[G0W0 with spin-orbit coupling] CsW3S7 (C2): calculated bandgap = 2.1 eV
[HSE06 hybrid DFT] Bi8In3IrTa3AsO28 (P1): mean atomic volume = 14 Å³ per atom